Bi$_2$O$_2$(SeO$_4$) [Ccce] (T/K = 300) was studied in r²SCAN, where its lattice thermal conductivity equals 1.6 W m⁻¹ K⁻¹, its phonon thermal conductivity of the isotopically pure crystal equals 1.6 W m⁻¹ K⁻¹, its polycrystalline lattice thermal conductivity (100 nm grain size) equals 1.4 W m⁻¹ K⁻¹, its phonon thermal diffusivity equals 0.67 mm²/s, its isochoric heat capacity per unit volume equals 2.36 MJ/(m³ K) and its anharmonic phonon linewidth as a percentage of phonon frequency (weighted by heat capacity) equals 6.9.

Within r²SCAN, Ca2PdO4 [Pbam] (at 600 K) is found to have a κ$_L$ along a of 3.9 W m⁻¹ K⁻¹, a κ$_{lat}$ (b axis) of 5.4 W m⁻¹ K⁻¹ and a c-axis lattice thermal conductivity of 12 W m⁻¹ K⁻¹.

Rb$_4$MnBr$_6$ [R$\bar{3}$c] (T/K = 300) was studied in r2SCAN+U+rVV10, where its lattice thermal conductivity equals 0.43 W m⁻¹ K⁻¹, its phonon thermal conductivity of the isotopically pure crystal equals 0.44 W m⁻¹ K⁻¹, its polycrystalline lattice thermal conductivity (100 nm grain size) equals 0.40 W m⁻¹ K⁻¹, its phonon thermal diffusivity equals 0.37 mm²/s, its isochoric heat capacity per unit volume equals 1.16 MJ/(m³ K) and its anharmonic phonon linewidth as a percentage of phonon frequency (weighted by heat capacity) equals 5.8.

Within r2SCAN+rVV10, MnAl$_2$Te$_4$ [I$\bar{4}$] (T/K = 600) is found to have a lattice thermal conductivity of 2.2 W m⁻¹ K⁻¹, a phonon thermal conductivity of the isotopically pure crystal of 2.2 W m⁻¹ K⁻¹, a polycrystalline lattice thermal conductivity (100 nm grain size) of 1.5 W m⁻¹ K⁻¹, a phonon thermal diffusivity of 1.7 mm²/s, an isochoric heat capacity per unit volume of 1.29 MJ/(m³ K) and an anharmonic phonon linewidth as a percentage of phonon frequency (weighted by heat capacity) of 2.2.

ordered W$_{0.5}$Mo$_{0.5}$S$_2$ [P$\bar{6}$m2] (T/K = 300) was studied in r2SCAN+rVV10, where its lattice thermal conductivity equals 98 W m⁻¹ K⁻¹, its phonon thermal conductivity of the isotopically pure crystal equals 130 W m⁻¹ K⁻¹, its polycrystalline lattice thermal conductivity (100 nm grain size) equals 29 W m⁻¹ K⁻¹, its phonon thermal diffusivity equals 51 mm²/s, its isochoric heat capacity per unit volume equals 1.92 MJ/(m³ K) and its anharmonic phonon linewidth as a percentage of phonon frequency (weighted by heat capacity) equals 0.17.

Within r²SCAN, LiNb$_3$O$_8$ [P2$_1$/c] (T/K = 300) is found to have a lattice thermal conductivity of 2.7 W m⁻¹ K⁻¹, a phonon thermal conductivity of the isotopically pure crystal of 2.7 W m⁻¹ K⁻¹, a polycrystalline lattice thermal conductivity (100 nm grain size) of 2.2 W m⁻¹ K⁻¹, a phonon thermal diffusivity of 1.0 mm²/s, an isochoric heat capacity per unit volume of 2.71 MJ/(m³ K) and an anharmonic phonon linewidth as a percentage of phonon frequency (weighted by heat capacity) of 3.5.

Within r²SCAN, BaMnRhO$_6$ [P312] (T/K = 300) is found to have a κ$_L$ along a of 6.4 W m⁻¹ K⁻¹, a κ$_{lat}$ (b axis) of 6.4 W m⁻¹ K⁻¹ and a c-axis lattice thermal conductivity of 3.1 W m⁻¹ K⁻¹.

Sr$_4$RhNbO$_8$ [Cmmm] (T/K = 300) was studied in r²SCAN, where its lattice thermal conductivity equals 3.4 W m⁻¹ K⁻¹, its phonon thermal conductivity of the isotopically pure crystal equals 3.4 W m⁻¹ K⁻¹, its polycrystalline lattice thermal conductivity (100 nm grain size) equals 2.7 W m⁻¹ K⁻¹, its phonon thermal diffusivity equals 1.4 mm²/s, its isochoric heat capacity per unit volume equals 2.41 MJ/(m³ K) and its anharmonic phonon linewidth as a percentage of phonon frequency (weighted by heat capacity) equals 3.5.

Zn$_2$PdO$_4$ [P4$_1$22] (T/K = 300) was studied in r²SCAN, where its κ$_L$ along a equals 18 W m⁻¹ K⁻¹, its κ$_{lat}$ (b axis) equals 18 W m⁻¹ K⁻¹ and its c-axis lattice thermal conductivity equals 20 W m⁻¹ K⁻¹.

Within r²SCAN, Gd$_2$SCl$_4$ [C2/c] (T/K = 300) is found to have a lattice thermal conductivity of 1.1 W m⁻¹ K⁻¹, a phonon thermal conductivity of the isotopically pure crystal of 1.1 W m⁻¹ K⁻¹, a polycrystalline lattice thermal conductivity (100 nm grain size) of 0.89 W m⁻¹ K⁻¹, a phonon thermal diffusivity of 0.66 mm²/s, an isochoric heat capacity per unit volume of 1.64 MJ/(m³ K) and an anharmonic phonon linewidth as a percentage of phonon frequency (weighted by heat capacity) of 3.9.

Ba$_2$NdSbO$_6$ [R$\bar{3}$] (T/K = 300) was studied in r²SCAN, where its κ$_L$ along a equals 1.4 W m⁻¹ K⁻¹, its κ$_{lat}$ (b axis) equals 1.4 W m⁻¹ K⁻¹ and its c-axis lattice thermal conductivity equals 1.5 W m⁻¹ K⁻¹.

NiGeF$_6$ [R$\bar{3}$] (T/K = 600) was studied in r2SCAN+U, where its lattice thermal conductivity equals 4.3 W m⁻¹ K⁻¹, its phonon thermal conductivity of the isotopically pure crystal equals 4.3 W m⁻¹ K⁻¹, its polycrystalline lattice thermal conductivity (100 nm grain size) equals 3.6 W m⁻¹ K⁻¹, its phonon thermal diffusivity equals 1.3 mm²/s, its isochoric heat capacity per unit volume equals 3.38 MJ/(m³ K) and its anharmonic phonon linewidth as a percentage of phonon frequency (weighted by heat capacity) equals 4.7.

Within r²SCAN, LiLuW$_2$O$_8$ [P2/c] (T/K = 600) is found to have a lattice thermal conductivity of 1.6 W m⁻¹ K⁻¹, a phonon thermal conductivity of the isotopically pure crystal of 1.6 W m⁻¹ K⁻¹, a polycrystalline lattice thermal conductivity (100 nm grain size) of 1.5 W m⁻¹ K⁻¹, a phonon thermal diffusivity of 0.49 mm²/s, an isochoric heat capacity per unit volume of 3.18 MJ/(m³ K) and an anharmonic phonon linewidth as a percentage of phonon frequency (weighted by heat capacity) of 7.0.

Within r2SCAN+rVV10, AgAlCl$_5$ [C2/c] (T/K = 300) is found to have a lattice thermal conductivity of 0.57 W m⁻¹ K⁻¹, a phonon thermal conductivity of the isotopically pure crystal of 0.57 W m⁻¹ K⁻¹, a polycrystalline lattice thermal conductivity (100 nm grain size) of 0.54 W m⁻¹ K⁻¹, a phonon thermal diffusivity of 0.40 mm²/s, an isochoric heat capacity per unit volume of 1.42 MJ/(m³ K) and an anharmonic phonon linewidth as a percentage of phonon frequency (weighted by heat capacity) of 7.4.

La$_2$MgS$_4$ [Pnma] (T/K = 600) was studied in r2SCAN+rVV10, where its lattice thermal conductivity equals 1.3 W m⁻¹ K⁻¹, its phonon thermal conductivity of the isotopically pure crystal equals 1.3 W m⁻¹ K⁻¹, its polycrystalline lattice thermal conductivity (100 nm grain size) equals 1.0 W m⁻¹ K⁻¹, its phonon thermal diffusivity equals 0.90 mm²/s, its isochoric heat capacity per unit volume equals 1.45 MJ/(m³ K) and its anharmonic phonon linewidth as a percentage of phonon frequency (weighted by heat capacity) equals 4.3.

SrCaFe(PO$_4$)$_2$ [P$\bar{1}$] (T/K = 600) was studied in r2SCAN+U, where its κ$_L$ along a equals 1.3 W m⁻¹ K⁻¹, its κ$_{lat}$ (b axis) equals 1.4 W m⁻¹ K⁻¹ and its c-axis lattice thermal conductivity equals 1.3 W m⁻¹ K⁻¹.